{"compound": "PtZnSeTe", "space_group": "P4/mmm", "method": "SCAN", "density of states within about 0.2 eV of the Fermi level [states/eV per atom]": 0.297, "mean Fermi velocity [10⁵ m/s]": 10.97}
{"compound": "ordered Hf0.4Zr0.6N", "space_group": "R-3m", "system": "+1% [010] uniaxial strain, lateral dimensions fixed", "method": "r2SCAN meta-GGA", "density of states within about 0.2 eV of the Fermi level [states/eV per atom]": 0.314, "energy relative to the unstrained cell [meV/atom]": 1.755, "uniaxial stress, positive in tension [GPa]": 4.732}
{"compound": "NbWS4", "system": "ultrathin sheet, biaxially strained in plane by +1%", "method": "GGA-PBEsol", "density of states within about 0.2 eV of the Fermi level [states/eV per atom]": 0.429, "energy relative to the unstrained cell [meV/atom]": 2.804, "mean in-plane stress, positive in tension [N/m]": 1.579}
{"compound": "MoAs", "space_group": "I41md", "system": "+1% biaxial strain in the (001) plane, other dimensions held", "method": "GGA-PBEsol", "density of states within about 0.2 eV of the Fermi level [states/eV per atom]": 0.718, "mean Fermi velocity [10⁵ m/s]": 3.397, "energy relative to the unstrained cell [meV/atom]": 4.633, "mean in-plane stress, positive in tension [GPa]": 4.714}
{"compound": "TiNbO4", "space_group": "I-4m2", "system": "+3.6% biaxial strain in (001), no Poisson relaxation", "method": "RPBE", "density of states within about 0.2 eV of the Fermi level [states/eV per atom]": 0.563, "spin polarisation near the Fermi level [%]": 79.18, "largest spin moment on one atom [μB]": 0.523}
{"compound": "SiGe2C", "space_group": "P3m1", "method": "DFT-LDA", "density of states within about 0.2 eV of the Fermi level [states/eV per atom]": 0.333, "mean Fermi velocity [10⁵ m/s]": 7.498}
{"compound": "dinickel germanide (Ni2Ge)", "space_group": "P6_3/mmc", "method": "rVV10", "density of states within about 0.2 eV of the Fermi level [states/eV per atom]": 0.610}
{"compound": "Si4CGe3", "space_group": "Amm2", "system": "under uniaxial strain of -1.6% in the [010] direction", "method": "rVV10", "remark": "doubtful", "density of states within about 0.2 eV of the Fermi level [states/eV per atom]": 0.124}
{"compound": "ordered ReS1.5Se0.5", "system": "ultrathin sheet", "method": "vdW-DF-cx", "density of states within about 0.2 eV of the Fermi level [states/eV per atom]": 0.252}
{"compound": "Cs2PbBrI5", "space_group": "I4mm", "method": "GGA-PBEsol", "remark": "doubtful", "density of states within about 0.2 eV of the Fermi level [states/eV per atom]": 0.353}
{"compound": "bcc elemental iron", "space_group": "Im-3m", "system": "under uniaxial strain of +1.2% in the [001] direction", "method": "LAK", "density of states within about 0.2 eV of the Fermi level [states/eV per atom]": 0.594, "mean Fermi velocity [10⁵ m/s]": 5.153, "spin polarisation near the Fermi level [%]": -65.39, "largest spin moment on one atom [μB]": 2.664, "experimental value": "unstrained Fe (Im-3m): ordered moment = 2.2 μB (for Fe, polarized neutron diffraction)"}
{"compound": "InSbSeTe2", "space_group": "Imm2", "system": "+2.4% biaxial strain in the (001) plane", "method": "GGA-PBEsol", "density of states within about 0.2 eV of the Fermi level [states/eV per atom]": 0.488, "energy relative to the unstrained cell [meV/atom]": 8.446, "mean in-plane stress, positive in tension [GPa]": 1.831}
{"compound": "ordered Sn0.5Ge0.5S2", "space_group": "Cmmm", "method": "GGA-PBE", "density of states within about 0.2 eV of the Fermi level [states/eV per atom]": 0.154}
{"compound": "CoNi2Si6", "space_group": "P-3m1", "method": "WC", "density of states within about 0.2 eV of the Fermi level [states/eV per atom]": 0.192}
{"compound": "MnCoB2", "space_group": "P2_1/m", "method": "GGA-PBEsol", "remark": "not the ground state; doubtful", "density of states within about 0.2 eV of the Fermi level [states/eV per atom]": 1.004, "largest spin moment on one atom [μB]": 0.906, "spin polarisation near the Fermi level [%]": -31.17}
{"compound": "Ni2AlAs", "space_group": "Pmc2_1", "system": "+2% (100) biaxial strain", "method": "GGA-PBE", "density of states within about 0.2 eV of the Fermi level [states/eV per atom]": 0.370}
{"compound": "hcp copper", "system": "+3% (11-20) biaxial strain", "method": "DFT-LDA", "density of states within about 0.2 eV of the Fermi level [states/eV per atom]": 0.312, "mean Fermi velocity [10⁵ m/s]": 10.08, "energy relative to the unstrained cell [meV/atom]": 17.60, "mean in-plane stress, positive in tension [GPa]": 8.447}
{"compound": "ZrMoS4", "space_group": "P-6m2", "system": "under uniaxial strain of -0.75% in the [11-20] direction", "method": "PBE+D3(BJ)", "remark": "doubtful", "density of states within about 0.2 eV of the Fermi level [states/eV per atom]": 0.165}
{"compound": "TaSiAs", "space_group": "P4/nmm", "system": "+1% biaxial strain in the (001) plane", "method": "GGA-PBEsol", "density of states within about 0.2 eV of the Fermi level [states/eV per atom]": 0.270, "energy relative to the unstrained cell [meV/atom]": 3.455, "mean in-plane stress, positive in tension [GPa]": 3.458}
{"compound": "Li2MgSnGe2", "space_group": "R3m", "system": "+0.8% (0001) biaxial strain", "method": "GGA-PBE", "density of states within about 0.2 eV of the Fermi level [states/eV per atom]": 0.165, "energy relative to the unstrained cell [meV/atom]": 0.706, "mean in-plane stress, positive in tension [GPa]": 0.736}
{"compound": "B2AlP2N", "space_group": "P3m1", "method": "MS2", "density of states within about 0.2 eV of the Fermi level [states/eV per atom]": 0.247}
{"compound": "Ti2TaMoSi4", "space_group": "Pmm2", "system": "+1.5% biaxial strain in (001), no Poisson relaxation", "method": "DFT-LDA", "density of states within about 0.2 eV of the Fermi level [states/eV per atom]": 0.496}
{"compound": "CuZr", "space_group": "Pm-3m", "method": "GGA-PBEsol", "density of states within about 0.2 eV of the Fermi level [states/eV per atom]": 1.360, "mean Fermi velocity [10⁵ m/s]": 2.983, "energy relative to the Cm structure [meV/atom]": 31.57}
{"compound": "CaZn2PSb", "space_group": "P2/m", "system": "in the CaZn2PAs lattice", "method": "GGA-PBEsol", "density of states within about 0.2 eV of the Fermi level [states/eV per atom]": 0.310}